Q: What does r²SCAN give for Hf₄TaIr₂Cu₃Al₂Sn₃ (C2)?
A: The volumetric mass density is 10.79 g cm⁻³, the energy above the convex hull of competing phases is 78 meV/atom and the atomization energy per atom is 5.59 eV atom⁻¹.

Task: estimate the r²SCAN result for W2Cu (I4/mcm).
Answer: volumetric mass density 16.59 g cm⁻³, atomization energy per atom 6.21 eV atom⁻¹ and electronic density of states at the Fermi level N(E_F) 0.82 per eV per atom

Task: estimate the r2SCAN+rVV10 result for Li2SnTe2 (Pnma).
Answer: volumetric mass density 4.75 g cm⁻³ and atomization energy per atom 3.08 eV atom⁻¹

Task: estimate the r²SCAN result for PtCr₂O₆ (P4₂/mnm).
Answer: volumetric mass density 7.36 g cm⁻³, energy above the convex hull of competing phases -5 meV/atom, atomization energy per atom 4.97 eV atom⁻¹ and electronic density of states at the Fermi level N(E_F) 0.33 per eV per atom

Q: What does r²SCAN give for Mg₂Cd₁₅Al₂Si₆O₃₂ (P-1)?
A: The volumetric mass density is 5.59 g cm⁻³, the energy above the convex hull of competing phases is 51 meV/atom and the atomization energy per atom is 4.67 eV atom⁻¹.

Q: What does r²SCAN give for KTi3Si3As3 (Fmmm)?
A: The volumetric mass density is 4.06 g cm⁻³, the energy above the convex hull of competing phases is 105 meV/atom, the atomization energy per atom is 4.38 eV atom⁻¹ and the electronic density of states at the Fermi level N(E_F) is 0.45 per eV per atom.

Q: What does r²SCAN give for ScZrOs2 (Fm-3m)?
A: The volumetric mass density is 12.67 g cm⁻³, the atomization energy per atom is 7.04 eV atom⁻¹ and the electronic density of states at the Fermi level N(E_F) is 0.495 per eV per atom.

Q: What does r²SCAN give for CuGe₄Te₄ (P-43m)?
A: The volumetric mass density is 6.30 g cm⁻³, the energy above the convex hull of competing phases is 217 meV/atom, the atomization energy per atom is 3.03 eV atom⁻¹ and the electronic density of states at the Fermi level N(E_F) is 0.59 per eV per atom.